We ran ωB97M(2)//PBE0-D3(BJ) on the gas-phase reaction GaH3 + NH3 → GaH2(NH2) + H2 (remark: not checked against measurements; the barrier from the reactants' complex may be much higher) and found that its single-step enthalpy of the transition state relative to separated reactants at 298 K is 65.1 kJ mol⁻¹.
When the metathesis reaction SiCl(CH3)3 + Al(CH3)3 → Si(CH3)4 + Al(CH3)2Cl in the gas phase is calculated with r²SCAN-D4//ωB97X-D3(BJ) (remark: not checked against measurements), the enthalpy of the singlet transition state relative to the separated reactants at 298 K is 84.8 kJ mol⁻¹.
We ran ωB97M-V//PBE0-D3(BJ) in PySCF on the gas-phase reaction SiH2Cl2 + HF → SiHFCl2 + H2 (remark: not checked against measurements; the barrier from the reactants' complex may be much higher) and found that its single-step enthalpy of the transition state relative to separated reactants at 298 K is 122.5 kJ mol⁻¹.
We ran PW6B95-D3(BJ)//ωB97X-D3(BJ) on the gas-phase silylation IrH(CO)4 + Si2H6 → Ir(SiH3)(CO)4 + SiH4 (remark: not checked against measurements) and found that its enthalpy of the singlet transition state relative to the separated reactants at 298 K is 223.4 kJ mol⁻¹.
We ran PW6B95-D3(BJ)//ωB97X-D3(BJ) on MoBr4 + HI → MoBr3I + HBr (gas-phase protonolysis) (remark: the same calculation in ωB97M-V missed its lab check on activation energies) and found that its enthalpy barrier at 298 K with respect to the free reactants on the triplet potential energy surface is 47.3 kJ mol⁻¹.
We ran PBE0-D3(BJ) on the gas-phase reaction SiH3(NEt2) + H2O → SiH2(NEt2)(OH) + H2 (remark: not checked against measurements; the barrier from the reactants' complex may be much higher) and found that its single-step enthalpy of the transition state relative to separated reactants at 298 K is 114.2 kJ mol⁻¹ and its entropy of the transition state relative to the separated reactants at 298 K and 1 bar, single step is -165 J/(mol K).
When the gas-phase reaction Te(OtBu)2 → Te(OH)(OtBu) + Me2C=CH2 is calculated with ωB97M(2)//PBE0-D3(BJ) (remark: not checked against measurements), the ΔH‡ (298 K), one step is 223.8 kJ mol⁻¹.
We ran ωB97M(2)//PBE0-D3(BJ) on the gas-phase reaction Hf(iBu)Cl3 → HfHCl3 + Me2C=CH2 (remark: not checked against measurements; the saddle lies below the separated products) and found that its ΔH‡ (298 K), one step is 104.8 kJ mol⁻¹.
When the gas-phase reaction ZnH(OMe) → Zn + MeOH is calculated with r²SCAN-D4//PBE0-D3(BJ) (remark: not checked against measurements), the ΔH‡ (298 K), one step is 241.6 kJ mol⁻¹.
We ran r²SCAN-D4//PBE0-D3(BJ) on the gas-phase reaction Mo(NEt2)6 → Mo(NHEt)(NEt2)5 + C2H4 (remark: not checked against measurements; the program warned about an electronic state; a species has a lower, rearranged form) and found that its ΔH‡ (298 K), one step is 248.1 kJ mol⁻¹.
We ran rev-vdW-DF2//PBE0-D3(BJ) on the gas-phase reaction Rh(acac)3 → Rh(acac)2(CH3) + CH3C(O)CHCO (acac: acetylacetonate) (remark: the same calculation in ωB97M-V missed its lab check on main-group barriers; a bond opens before this saddle, over an unknown barrier) and found that its enthalpy of activation at 298 K for a single step is 212.7 kJ mol⁻¹.
We ran PBE0-D3(BJ) on the gas-phase reaction ZnCl(NHEt) → ZnCl(NH2) + C2H4 (remark: not checked against measurements) and found that its ΔH‡ (298 K), one step is 256.3 kJ mol⁻¹ and its one-step entropy change on activation at 298 K and 1 bar is -5 J/(mol K).
We ran r²SCAN-D4//PBE0-D3(BJ) on the gas-phase reaction SbEt3 + HF → SbEt2F + C2H6 (remark: not checked against measurements; the barrier from the reactants' complex may be much higher) and found that its single-step enthalpy of the transition state relative to separated reactants at 298 K is 105.2 kJ mol⁻¹.
We ran ωB97M-V//PBE0-D3(BJ) on the gas-phase reaction TiCp2Me2 + H2 → TiCpHMe2 + CpH (remark: not checked against measurements) and found that its single-step enthalpy of the transition state relative to separated reactants at 298 K is 220.4 kJ mol⁻¹, its single-step activation free energy from separated reactants at 298 K and 1 bar is 247 kJ mol⁻¹, its single-step activation free energy from separated reactants at 500 K and 1 bar is 267 kJ mol⁻¹ and its single-step activation free energy from separated reactants at 700 K and 1 bar is 289 kJ mol⁻¹.
When the silyl-transfer reaction BCl3 + SiHCl3 → BCl2SiCl3 + HCl in the gas phase is calculated with ωB97M-V//ωB97X-D3(BJ) (remark: not checked against measurements), the enthalpy of the singlet transition state relative to the separated reactants at 298 K is 194.7 kJ mol⁻¹.
When the gas-phase reaction Ru(EtCp)Et(CO)2 → Ru(EtCp)H(CO)2 + C2H4 is calculated with ωB97M-V//PBE0-D3(BJ) in PySCF (remark: not checked against measurements), the ΔH‡ (298 K), one step is 196.6 kJ mol⁻¹.
When the gas-phase reaction InH2(OEt) → InH + EtOH is calculated with ωB97M-V//PBE0-D3(BJ) (remark: not checked against measurements), the ΔH‡ (298 K), one step is 186.9 kJ mol⁻¹, the one-step free-energy barrier, ΔG‡, at T = 298 K and p = 1 bar is 187 kJ mol⁻¹, the one-step free-energy barrier, ΔG‡, at T = 500 K and p = 1 bar is 187 kJ mol⁻¹ and the one-step free-energy barrier, ΔG‡, at T = 700 K and p = 1 bar is 189 kJ mol⁻¹.
We ran r²SCAN+rVV10//PBE0-D3(BJ) on the gas-phase reaction Si(CH3)3(N(C(CH3)(NCH3))(CH3)) → Si(CH2)(CH3)(N(C(CH3)(NCH3))(CH3)) + CH4 (remark: the same calculation in ωB97M-V missed its lab check on main-group barriers) and found that its enthalpy of activation at 298 K for a single step is 303.3 kJ mol⁻¹.
When the silyl-transfer reaction MoO2F2 + SiH4 → MoO2(SiH3)F + HF in the gas phase is calculated with PW6B95-D3(BJ)//ωB97X-D3(BJ) (remark: not checked against measurements), the enthalpy of the singlet transition state relative to the separated reactants at 298 K is 162.2 kJ mol⁻¹.
We ran PBE0-D3(BJ) on the gas-phase reaction Mo(NEt2)6 + NH3 → Mo(NH2)(NEt2)5 + HNEt2 (remark: not checked against measurements; a species has a lower, rearranged form; the barrier from the reactants' complex may be much higher) and found that its single-step enthalpy of the transition state relative to separated reactants at 298 K is 292.3 kJ mol⁻¹ and its entropy of the transition state relative to the separated reactants at 298 K and 1 bar, single step is -181 J/(mol K).
When the gas-phase reaction Cu(OEt) → CuH + MeCHO is calculated with PBE0-D3(BJ) (remark: not checked against measurements), the ΔH‡ (298 K), one step is 99.4 kJ mol⁻¹ and the one-step entropy change on activation at 298 K and 1 bar is -7 J/(mol K).
When the gas-phase oxidative addition of N2H4 to RhCl(PF3) to form Rh(NH2)2Cl(PF3) is calculated with CCSD(T)//ωB97X-D3(BJ) (remark: the same calculation in ωB97M-V missed its lab check on activation energies; its basis overbinds saddles with such heavy atoms, so the barrier is probably too low), the enthalpy barrier at 298 K with respect to the free reactants on the triplet potential energy surface is 37.9 kJ mol⁻¹.
We ran ωB97M-V//PBE0-D3(BJ) on the gas-phase reaction TeH(OtBu) → Te + tBuOH (remark: not checked against measurements; the products need a change of spin) and found that its ΔH‡ (298 K), one step is 162.5 kJ mol⁻¹, its one-step free-energy barrier, ΔG‡, at T = 298 K and p = 1 bar is 164 kJ mol⁻¹, its one-step free-energy barrier, ΔG‡, at T = 500 K and p = 1 bar is 165 kJ mol⁻¹ and its one-step free-energy barrier, ΔG‡, at T = 700 K and p = 1 bar is 166 kJ mol⁻¹.
When the gas-phase reaction SiCl3(CH2CH2CH3) + Si(OCH3)(OSiH3)3 → SiCl2(OCH3)(CH2CH2CH3) + SiCl(OSiH3)3 (second reactant: a molecular model of a methoxy group; surface modeled: silica) is calculated with ωB97M-V//ωB97X-D3(BJ) (remark: not checked against measurements; part of the path wasn't followed, so the barrier may be higher), the enthalpy of the singlet transition state relative to the separated reactants at 298 K is 85.1 kJ mol⁻¹.